Calculations on rock salt aluminum nitride (1 1 0) (t_film = 4.3 Å) with PBEsol yield a work function of 4.4 eV. In experiments on AlN (P63mc), the work function is 4.7 eV.

Calculations on a Cu dopant on a Be site in beta-quartz beryllium fluoride (1/9 substitution) with r2SCAN yield a mean dopant–neighbour distance over the 4 closest atoms of 1.887 Å.

Calculations on a Ga dopant on a Fe site (site 2 of 2) in FeCoSi (iron cobalt silicide) [P-3m1, trigonal] (-1.2% biaxial strain in the (0001) plane (indexed on the ordered cell), 8.33% Ga doping) with PBE yield a lattice constant a of 3.898 Å.

Calculations on In2PSb [P3m1] with PBE yield a K0 of 45 GPa.

With PBEsol, we obtain for ordered In0.5Ga0.5As0.5Sb0.5 [P3m1, trigonal] a density of electronic states g(E) within roughly 0.2 eV on either side of the Fermi level of 0.093 states/eV per atom.

Calculations on alpha-magnesium bismuthide (11-20) (t_film = 4.7 Å) with HSE03 yield an ionization potential of 4.7 eV.

With r2SCAN, we obtain for a neutral Al interstitial in hcp aluminum [P6_3/mmc, hexagonal] (48-atom supercell, referenced to the pure elements) (remark: doubtful: it includes the strain energy of another functional's geometry) a defect formation energy of 2.8 eV.

With PBE, we obtain for the (10-10) surface of RhPt [R-3m] (4.7 Å film) (remark: doubtful: it includes the strain energy of another functional's geometry) a surface formation energy of 2.0 J/m2.